Sr3CaHg2Sn2 (No. 115) by PBE => ρ_calc 6.100 g cm⁻³, average distance from each atom to its closest neighbor 3.441 Å, unit cell dimension a 5.678 Å, c-axis length 7.950 Å, mean bond length at the Sr site for 8-fold coordination 3.481 Å, mean bond length at the Ca site for 8-fold coordination 3.421 Å
WMoSe3Te (No. 156) by r2SCAN+D3(BJ) => unit cell dimension a 3.357 Å, c-axis length 26.65 Å
NaLiNb2O6 (No. 146), Nb_{Na}^{0} defect, 40-atom host supercell by PBEsol => mean outward relaxation of the nearest neighbours around the defect -0.197 Å, largest displacement of a host atom 0.420 Å
RbAu (No. 221), Cd_{Au} defect, 1 out of 16 by r²SCAN => unit cell dimension a 4.112 Å, average nearest-neighbor distance at the 8-coordinate dopant site 3.712 Å, per-atom volume change ΔV/V_0 0.993 %